First-principles data

* Ir-Pt-Zn-Al compound IrPt8Zn2Al [P4/mmm, no. 123]: DFT-r2SCAN heat of formation -0.4 eV atom⁻¹
* La2WO6 (lanthanum tungsten oxide) [P212121, no. 19]: DFT-HSE06 heat of formation -3.1 eV atom⁻¹ [lab value: La2WO6 (phase not stated): formation enthalpy -2807 kJ/mol]
* YNi3Cu2 [P6/mmm]: DFT-r2SCAN heat of formation -0.3 eV atom⁻¹
* CeGe7O16 [C2]: DFT-HSE06 heat of formation -1.8 eV atom⁻¹
* Cs-Rb compound CsRb [Pmma, no. 51]: DFT-r2SCAN heat of formation 0.0 eV atom⁻¹
* Rb5NaAl3O3(BO3)3 [P-6, no. 174]: DFT-r2SCAN heat of formation -2.5 eV atom⁻¹
* HgZr5N4 [R-3m]: revTPSS heat of formation -1.5 eV atom⁻¹
* Pr2NiO4 [Cmce]: r2SCAN+U heat of formation -2.9 eV atom⁻¹
* Li3Sr3MgGa5Al8N16 [P1, no. 1]: DFT-r2SCAN heat of formation -1.1 eV atom⁻¹
* AgCuAl2S4 (silver copper aluminum sulfide) [I-4, no. 82]: r2SCAN+rVV10 heat of formation -0.9 eV atom⁻¹
* MnAl3Cr4O12 [P-1]: r2SCAN+U heat of formation -2.7 eV atom⁻¹
* In2ThN2 (indium thorium nitride) [Cm, no. 8]: DFT-r2SCAN heat of formation -0.7 eV atom⁻¹